| compound | space group | case | theory | longitudinal sound velocity v<sub>l</sub> (polycrystalline) [km s⁻¹] | polycrystalline transverse sound velocity [km s⁻¹] | elastic Debye temperature θ<sub>D</sub> [K] |
|---|---|---|---|---|---|---|
| C15 ScIr2 | Fd-3m | on the lattice of UIr2 | CHGNet 0.3.0 (machine-learned potential) | 4.146 | 1.534 | 199.4 |